Simulation summary

HSE06 run on TiTa2V3C3 [P3m1] finished: density of states within about 0.4 eV of the Fermi level = 0.374 states/eV per atom